First-principles data

Calculations on Cu3PAs [P-6m2] with SCAN yield a DOS within ~0.2 eV of EF of 0.732 states/eV per atom. With r2SCAN+D3(BJ), we obtain for trigonal ordered Sn0.5Ge0.5S2 [#156] a formation energy of -0.43 eV/atom. With DFT-PBEsol, we obtain for orthorhombic RuCuAl2 [#38] (-1% biaxial strain in the (001) plane) a lattice constant a of 2.997 Å, a lattice constant b of 5.894 Å, a cell length c of 17.64 Å, a D_calc of 6.989 g/cm3, an average nearest-neighbor distance ⟨dNN⟩ of 2.539 Å and a shortest Cu–neighbor distance in the first coordination shell of 2.568 Å. With DFT-r2SCAN, we obtain for tetragonal Ti2CoAl3 [#99] (at 5 GPa) a DOS within ~0.2 eV of EF of 0.713 states/eV per atom.